First-principles data

According to r2SCAN with semicore states, an O atom (bonded to 1 In and 2 Zn at 1.85 to 2.06 Å) in amorphous In-Ga-Zn oxide (In:Ga:Zn = 2:1:3) (defect-free, quenched sample 6) (remark: such values missed their lab check; a learned potential made the glass) has a ¹⁷O quadrupolar coupling constant C_Q of 5.09 MHz.
At the r2SCAN+rVV10 level, Ti at the coincidence interface of Rh(111) with two sheets of graphene (a single solute atom per 0.81 nm², 13:16 in-plane cell ratio, misoriented by 13.9°, graphene strained -1.6%/-1.6%) (remark: the same calculation in r2SCAN missed its lab check; an idealized interface, with no sites tried inside the graphene; the host has moments that may be an artifact) shows a solute-induced change in the work of separation per solute atom in the Rice-Wang model, solute on the Rh side after fracture (negative = embrittling) of 0.03 eV and a change in the Griffith work of interfacial separation due to the solute (solute on the Rh fracture surface) of 0.01 J/m2.
According to DD-r2SCAN, a defect pair of P at the C position and As at the Si position in 4H-SiC (hk configuration, C(h) and Si(k) sites, total magnetic moment 1 μ_B for q = +1 and 0 μ_B for q = 0) (remark: one charge is never the lowest (negative U); the same atoms are lower as another defect; such values missed their lab check) has a 0 K emission peak width (FWHM) for capture of a VBM hole by the 0 charge state of 0.42 eV.
At the TASK on r2SCAN geometries level, bulk InP (F-43m) in which 3.12% of the indium sites are occupied by mercury (impurity density 6.1×10²⁰ cm⁻³) (ordered neutral dopants, r2SCAN+rVV10 lattice parameters of the pristine host, spin-orbit coupling neglected) (remark: not checked against measurements) shows an E_V − E_F of 0.168 eV and a depth of the Fermi level below the CBM of 1.887 eV.
At the r2SCAN molecular dynamics level, the recoil ejection of O from the surface of uncovered amorphous HfO₂ surface (O atom 2.20 Å below the topmost atom, with 4 O-Hf bonds to the surface, 11.48 eV recoil along the outward surface normal, 1.19 nm² cell, 0 K, single trajectory) (remark: a learned potential made the glass) shows a normal kinetic energy of the O atom at 4.64 fs of 10.67 eV, a normal kinetic energy of the O atom at 9.56 fs of 8.85 eV, a normal kinetic energy of the O atom at 14.14 fs of 6.77 eV, a normal kinetic energy of the O atom at 20.7 fs of 4.26 eV, a normal kinetic energy of the O atom at 28.84 fs of 3.00 eV and a normal kinetic energy of the O atom at 36.77 fs of 2.20 eV.
According to HSE06, a Ca substitutional in cubic diamond (C) (net charge: +2, number of unpaired electrons: 2) (remark: rough, as its spin state depends on the k-points) has a d_NN(Ca–C) of 1.94 Å, a Ca–C stretching force constant for the nearest C atom of 20.2 eV/Å², a 2nd to 3rd shortest Ca–C interatomic distance of 1.97 Å, a Ca–C stretching force constant for the 2nd to 3rd nearest C atoms of 19.0 eV/Å², a separation between calcium and its 4th closest neighboring carbon atom of 2.05 Å and a Ca–C stretching force constant for the 4th nearest C atom of 16.9 eV/Å².
At the PBEsol level, a single Ni adatom at a B step (with a triangular microfacet) of Ag(111) (remark: the same calculation in r2SCAN+rVV10 missed its lab check on barriers) shows an E_d on the upper terrace (hop mechanism) of 0.072 eV, a migration barrier along the step bottom, by hopping of 0.374 eV, a barrier for adatom descent by rolling over the step edge, from the upper-edge site of 0.632 eV, a saddle-point energy for hopping down the step relative to the terrace-diffusion saddle point of 0.558 eV, a push-out barrier for step descent, from the upper edge of 0.075 eV and a ΔE_ES for the exchange mechanism, E_TS(descent) − E_TS(terrace) of 0.000 eV.
At the PBE0-D3(BJ) on r2SCAN+rVV10 geometries level, the reaction Ti-O + NH3 → Ti-NH2 + H-O of one molecule with one Ti-O bond in amorphous-phase TiSi₂O₆ (attack on Ti bonded to 5 O, cleaving one typical 1.93 Å bond to O that links 3 Ti, at 92° and 128° to that bond) (remark: not checked against measurements; a learned potential made the glass; other bonds change too; the search is unsure in glasses with a metal) shows an initial-state energy (molecule next to the bond) referenced to the free gas and the bare glass of -1.23 eV.
According to DD-PBE0 on HSE06 geometries, a defect pair of P at the Si position and Al at the Si position in zircon (ZrSiO₄) (charge +1, spin 1/2, about Cs symmetry, nucleus: Si with 4 O at 1.62 to 1.63 Å, 3.54 Å from the atom with the most spin, mean of 2 alike) (remark: the isotropic part lacks core polarization) has a ²⁹Si isotropic hf coupling (A_xx + A_yy + A_zz)/3 of 1.17 MHz and an anisotropic ²⁹Si hyperfine constant b (A∥ = a + 2b) of -0.32 MHz.
According to LDA, a ZrS₂-supported HfSSe layer (S-Hf-Se upward) in AbC BaC registry (stacking listed bottom to top, anions in uppercase, layers strained to a common in-plane lattice constant) (remark: not checked against measurements) has a total energy relative to the AbC AcB stacking of 2.03 meV per unit cell, an interlayer spacing d (between the facing atomic planes) of 2.883 Å, an electrostatic potential step Δφ across the slab (vacuum above minus below) of -61.7 mV, an interlayer shear mode (SM) frequency for rigid layers of 13.6 cm⁻¹ and a rigid-layer LBM frequency of 36.1 cm⁻¹.
At the r2SCAN+rVV10 level, the reaction HCl(g) → HCl(surface, split or whole) on SrO-terminated tetragonal SrTiO₃ (001), originally clean, after adsorbing 9.9 HCl per square nanometre (A = 1.21 nm² per surface cell) (remark: not checked against measurements; a rebuilt layer, which a real surface needn't reach) shows an average reaction energy from zero to this coverage of -1.77 eV and an incremental reaction energy, averaged from 7.4 per nm² up to this coverage of -1.23 eV.
At the optB86b-vdW on r2SCAN geometries level, Be diffusion via vacancies in RuSi (Pm3̄m) (occupying the Ru lattice site, associated with a missing Ru atom) (remark: the same calculation in r2SCAN missed its lab check; an upper bound) shows a diffusion activation energy at constant vacancy concentration of 2.94 eV.
According to RPBE on r2SCAN geometries, Be at an Ti site in a-Ti₄₇N₃₃O₂₀ (mean value over the sites sampled) (remark: not checked against measurements; a learned potential made the glass; only 2 sites gave a value; sites were chosen for an easy hop of the host's atom) has an E_m into a neighbouring V_Ti of 0.58 eV.
According to r2SCAN+rVV10, a Si atom (bonded to 2 H and 2 N, and to 2 Cu of the surface) of intact adsorbed SiH2(NEt2)2 on Cu(111) (clean surface) (coverage 0.67 × 10¹⁴ cm⁻²) has a d_Si-H of 1.63 Å, a Si-N bond length (min) of 1.71 Å, a max. Si-N bond distance of 1.79 Å, a shortest adsorbate–surface Si–Cu distance of 2.34 Å, a length of the longest bond from silicon to surface copper of 2.36 Å and a height above the topmost non-hydrogen atom of the adsorbate-free surface of 2.0 Å.
At the r2SCAN on r2SCAN+rVV10 geometries level, one N2 molecule in amorphous SiOₓ with x = 1.75 (modelled as Si40O70) (at one cell's bottleneck, in a ring of 7 Si and 6 O atoms, centred 2.38 Å from the nearest atom of the undisturbed glass, closest contact N to O 2.63 Å) (remark: not checked against measurements; the glass is a bond-switching model) shows an energy barrier for permeation from the gas phase to the highest saddle point on the most favourable path through the glass of 0.71 eV and a percolation barrier for diffusion through the glass, measured from the deepest site of 0.79 eV.
According to LAK on r2SCAN geometries, an O atom (bonded to 2 In, 1 Ga and 1 Zn; 3.23 Å from the defect) at interstitial H (charge -1; as a hydroxyl; nearest metals Ga at 2.2 Å, Ga at 2.7 Å, Ga at 2.7 Å, Ga at 2.8 Å and In at 3.0 Å) in amorphous In-Ga-Zn oxide (In:Ga:Zn = 1:4:1) (remark: such values missed their lab check; a learned potential made the glass; metals trap two of the electrons, and in HSE06 such forms are almost never as stable as charge +1; includes a lasting rearrangement of the glass) has a ¹⁷O quadrupolar coupling constant C_Q of -2.79 MHz.